Computed values

When Rb₂TlNiF₆ [R3̄] is calculated with r²SCAN+U, the magnetic moment is 0.00 μB per atom.
When RbLuCoO₃ [Cmcm] is calculated with r²SCAN+U, the magnetic moment is 0.00 μB per atom.
We ran r2SCAN meta-GGA on CrRuAs₂ [Pmn2₁] and found that its magnetic moment is 0.68 μB per atom.
We ran r2SCAN meta-GGA on NbV₄In [F4̄3m] and found that its magnetic moment is 0.00 μB per atom.
When MgV₂Co₃Sb₃ [Cc] is calculated with r2SCAN meta-GGA, the magnetic moment is 0.00 μB per atom.
We ran r²SCAN+U on KAgUCl₆ [P3̄1c] and found that its magnetic moment is 0.22 μB per atom.
We ran r2SCAN meta-GGA on K₂AcPuO₆ [P2₁/c] and found that its magnetic moment is 0.00 μB per atom.
When YbCr₂Si₂ [I4/mmm] is calculated with r2SCAN meta-GGA, the magnetic moment is 0.06 μB per atom.